Computed values

Q: What does EAM (force field) give for Ag5Cu4 (I4/mmm)?
A: The volume per atom is 15 Å³/atom.

Task: estimate the PBEsol result for LaSnO2Br (Fmm2).
Answer: volume per atom 19 Å³/atom